Calculated properties

With r2SCAN, we obtain for Fe0.71B0.21Si0.08 metallic glass (remark: a learned potential made the glass) a Young's modulus of 165.370 GPa.
Calculations on Cu0.75Ni0.13Zr0.12 metallic glass with r2SCAN (remark: a learned potential made the glass; the density missed its lab check) yield a Young's modulus of 85.943 GPa, a mean coordination by solid-angle shells of 12.147 and a mean bond length by solid-angle shells of 2.614 Å.